At the rev-vdW-DF2 level, substitutional Cu on the Ga site in intermetallic Ba2GaAl (R3m) (site fraction 1/7) (remark: doubtful: it includes the strain energy of another functional's geometry) shows an energy of substitution of 1.03 eV. At the r2SCAN meta-GGA level, substitutional Be on the Ni site in Cu3Au-type MnNi3 (site fraction 1/24) shows an energy of substitution of -0.06 eV. At the HSE06 hybrid DFT level, substitutional Hf on the Zr site (site 1 of 2) in zirconium titanium niobium nitride (Zr2Ti3NbN6) (P3m1) (site fraction 1/8) (remark: doubtful: the cell isn't fully relaxed) shows an energy of substitution of 0.09 eV. According to r2SCAN meta-GGA, Au substituting for Ru in La5Ru2 (P-1) (1 in 8) has an energy of substitution of -0.90 eV. At the optPBE-vdW level, substitutional In on the Sn site in intermetallic La3Ir2PtSn3 (P31m) (site fraction 1/9) (remark: doubtful: it includes the strain energy of another functional's geometry) shows an energy of substitution of 0.33 eV. At the SevenNet-0 (machine-learned potential) level, substitutional Cu on the Ni site in magnesium nickel phosphide (MgNi2P2) (I4/mmm) (site fraction 1/10) shows an energy of substitution of 0.77 eV. At the GGA-PBEsol level, substitutional Pb on the Si site in hafnium silicide (Hf3Si2) (P4/mbm) (site fraction 1/12) shows an energy of substitution of 2.73 eV. At the r2SCAN meta-GGA level, Zr substituting for Hf (site 1 of 2) in Hf4C2AsTe (P-6m2) (1 in 16) shows an energy of substitution of -0.22 eV. At the GGA-PBEsol level, substitutional Mn on the Ti site (next to 6 Pt, 4 Ti and 2 Zn) in intermetallic Ti3Pt2Zn (Pmma) (site fraction 1/12) shows an energy of substitution of 0.88 eV. At the DFT-LDA level, substitutional Al on the Cd site (site 3 of 6) in Cd6ZnSTe6 (P1) (site fraction 1/12) (remark: doubtful: it includes the strain energy of another functional's geometry) shows an energy of substitution of 0.63 eV. According to DFT-LDA, substitutional Ga on the In site in indium tin oxide (In2SnO5) (Cmcm) (site fraction 1/8) (remark: doubtful: it includes the strain energy of another functional's geometry) has an energy of substitution of -0.44 eV. According to PET-OMat-S (machine-learned potential), substitutional Pb on the Zr site in zirconium gallium nitride (Zr2GaN) (P6_3/mmc) (site fraction 1/16) has an energy of substitution of 3.65 eV. At the r2SCAN meta-GGA level, W substituting for Sc in Sc2Pd5Al (Pbam) (1 in 8) shows an energy of substitution of 4.58 eV. According to GGA-PBEsol, substitutional Ge on the Ga site in Sc3GaCN (P-3m1) (site fraction 1/6) has an energy of substitution of -0.60 eV. According to DFT-LDA, substitutional P on the Se site in tiemannite (HgSe) (site fraction 1/27) has an energy of substitution of 1.04 eV. At the DFT-LDA level, Sc substituting for Ti in TiTaAl4 (Cmcm) (1 in 6) (remark: doubtful: it includes the strain energy of another functional's geometry) shows an energy of substitution of -0.14 eV. According to GGA-PBEsol, Ag substituting for Bi in Ba2BiTaO6 (R-3) (1 in 4) has an energy of substitution of 3.20 eV. At the SevenNet-0 (machine-learned potential) level, substitutional C on the N site in Y2NO (R-3m) (site fraction 1/7) shows an energy of substitution of 1.81 eV. According to r2SCAN meta-GGA, substitutional In on the Ru site in intermetallic RuCoNi2Al4 (P4/mmm) (site fraction 1/4) (remark: doubtful: it includes the strain energy of another functional's geometry) has an energy of substitution of 3.79 eV. According to GGA-PBEsol, Sr substituting for Ba in BaYIn2 (P4/mmm) (1 in 8) has an energy of substitution of 0.06 eV. At the OFR2 level, Au substituting for Ni in RhNi2Zn3 (P4/mmm) (1 in 8) (remark: doubtful: it includes the strain energy of another functional's geometry) shows an energy of substitution of 0.25 eV. At the r2SCAN meta-GGA level, Be substituting for Ge in rutile GeO2 (P42/mnm) (1 in 16) shows an energy of substitution of 3.18 eV. At the r2SCAN meta-GGA level, substitutional Se on the Cl site in ZnN4H8Cl2 (C2/m) (site fraction 1/6) shows an energy of substitution of 3.10 eV. According to HSE06 hybrid DFT, substitutional Pb on the In site (next to 3 Cu, 6 In and 2 Ni) in intermetallic NiCuIn3 (P3m1) (site fraction 1/18) has an energy of substitution of 0.78 eV.